Calculations on CuGe13Si17P (Pm) with r2SCAN yield a plasma frequency of 1.32 eV, a rms Fermi velocity of 4.00 ×10⁵ m/s, a resistivity times mean free path of 128 ×10⁻¹⁶ Ω m², a lowest plasma frequency of 0.19 eV, a highest plasma frequency of 2.10 eV and a resistivity times mean free path along best axis of 54.7 ×10⁻¹⁶ Ω m². With r2SCAN, we obtain for intermetallic Ca₂Rh₂In (C2/c, no. 15) a field gradient Vzz (Ca) of 2.68 ×10²¹ V/m², a field gradient's asymmetry (Ca) of 0.72, a quadrupole coupling size (Ca) of 2.64 MHz, a highest NQR line (Ca) of 0.535 MHz, a field gradient Vzz (Rh) of -4.92 ×10²¹ V/m² and a field gradient's asymmetry (Rh) of 0.27. Calculations on Ba₂Y₂Ge₄O₁₃ (C2/c, no. 15) with r2SCAN shifted to the HSE06 gap yield a refractive index at 589 nm (at 29° from a) of 1.80, a refractive index at 589 nm (at 14° from c) of 1.82 and a refractive index at 589 nm (along b) of 1.84. With r2SCAN+rVV10, we obtain for SrHgGeSe4 (Ama2) a bulk modulus of 36 GPa. Calculations on the lanthanum iron carbide La₂FeC₂ (Pnma, no. 62) with r2SCAN yield a plasma frequency of 2.58 eV, a rms Fermi velocity of 3.11 ×10⁵ m/s, a resistivity times mean free path of 24.5 ×10⁻¹⁶ Ω m², a lowest plasma frequency of 1.66 eV, a highest plasma frequency of 3.39 eV and a resistivity times mean free path along best axis of 15.8 ×10⁻¹⁶ Ω m². With r2SCAN, we obtain for MgTa2Ru3 (P4/mmm) a mean Bader basin volume (Mg) of 5.3 Å³, a mean Bader basin volume (Ta) of 13.0 Å³ and a mean Bader basin volume (Ru) of 20.8 Å³. Calculations on Ba5Y8Zn4O21 (I4/m) with r2SCAN + SOC yield a r2SCAN gap with the coupling of 3.86 eV. Calculations on intermetallic Ba₂Pt₂InSn₃ (Cm, no. 8) with r2SCAN yield an elastic constant (C44) of 48.9 GPa, an elastic constant (C55) of 20.1 GPa, an elastic constant (C66) of 15.8 GPa, an elastic constant (C15) of 0.2 GPa, an elastic constant (C25) of 1.6 GPa and an elastic constant (C35) of -0.5 GPa. With r2SCAN, we obtain for Hf4Zr4In3 (Immm) an absorption of a small sphere in water (400 to 700 nm) of 14 μm²/μm³ and an absorption of a small sphere in water (700 to 1350 nm) of 4.7 μm²/μm³. Calculations on intermetallic Pd₁₂Cu₆In (R-3, no. 148) with r2SCAN yield an electrons per atom (filled shells, In 5p) of 2.0 and a band centre from the Fermi level (filled shells, In 5p) of -3.75 eV. With r2SCAN+U, we obtain for the bismuth copper palladium oxide Bi₂CuPdO₆ (P2₁/c, no. 14) a largest spin moment within a sphere of 0.63 μB and a best other order less best altermagnet of -8.3 meV per magnetic atom. With r2SCAN, we obtain for intermetallic Sr₄ZnSn (P-1, no. 2) a net magnetic moment of 0.00 μB per atom. Calculations on intermetallic Zr₂Ni₃Ga₅ (Cmc2₁, no. 36) with r2SCAN yield a resistivity times mean free path along worst axis of 77.9 ×10⁻¹⁶ Ω m². Calculations on rutile-like cobalt dicyanamide with r2SCAN yield an other spins edge below the valence band top of 0.68 eV and an other spins edge above the conduction band bottom of 2.83 eV. Calculations on Zr4BTe4 (C2/m) with r2SCAN yield a nearest neighbours (Zr–B) of 2.37 Å and a nearest neighbours (Zr–Te) of 2.89 Å. With r2SCAN, we obtain for the sodium thallium iridium oxide Na₂Tl₂IrO₆ (C2/m, no. 12) a mean spins with what they induce (Ir) of 0.99 μB. With HSE06, we obtain for the barium cobalt ruthenium oxide Ba₃CoRu₂O₉ (Cmcm, no. 63) a sizes of the largest moments within atomic spheres (Co) of 2.64 μB, a sizes of the largest moments within atomic spheres (Ru) of 1.51 μB and a sizes of the largest moments within atomic spheres (O) of 0.23 μB. Calculations on C₁₆H₁₀ (P2₁/c, no. 14) with r2SCAN+rVV10 yield an elastic constant (C44) of 6.9 GPa, an elastic constant (C55) of 5.5 GPa, an elastic constant (C66) of 6.7 GPa, an elastic constant (C15) of 2.6 GPa, an elastic constant (C25) of 1.3 GPa and an elastic constant (C35) of 0.3 GPa. With r2SCAN+U, we obtain for Fr₂NpO₂Br₄ (P2₁/c, no. 14) an electrons per atom (filled shells, Np 6d) of 1.8, a band centre from the valence band top (filled shells, Np 6d) of -2.83 eV, an electrons per atom (filled shells, Np 5f) of 3.8, a band centre from the valence band top (filled shells, Np 5f) of -1.58 eV, an electrons per atom (filled shells, O 2p) of 4.3 and a band centre from the valence band top (filled shells, O 2p) of -3.15 eV. With r2SCAN+rVV10, we obtain for BaAuF (Cmcm) a theoretical band gap with spin-orbit coupling of 0.13 eV. Calculations on Sc3IrGa2 (P4/mmm) with r2SCAN yield a states at the Fermi level per eV per atom of its element (Sc 3d) of 0.37, a states at the Fermi level per eV per atom of its element (Ir 5d) of 0.69, a states at the Fermi level per eV per atom of its element (Ga 4s) of 0.036 and a states at the Fermi level per eV per atom of its element (Ga 4p) of 0.16. With r2SCAN, we obtain for intermetallic Ir₂PtZn₆ (P6/mmm, no. 191) a mean Bader basin volume (Ir) of 19.1 Å³, a mean Bader basin volume (Pt) of 19.2 Å³ and a mean Bader basin volume (Zn) of 11.0 Å³. Calculations on the radium nickel antimonide Ra₂NiSb₂ (C2/m, no. 12) with r2SCAN+rVV10 yield a unscreened plasma energy of free electrons of 1.87 eV, a least unscreened plasma energy over polarisations of 0.71 eV, a lowest plasmon of 10.51 eV, a sunlight absorbed by an opaque piece of 61 %, a daylight through a 10 nm film of 45 % and a width of hyperbolic range of 0.32 eV. Calculations on the potassium scandium neptunium sulfide K₂Sc₂NpS₆ (C2/m, no. 12) with r2SCAN+rVV10 yield an energy above hull of 3 meV/atom, a cohesive energy of 5.06 eV/atom, a density of 3.52 g/cm³ and a formation energy with spin-orbit coupling of -1.997 eV/atom.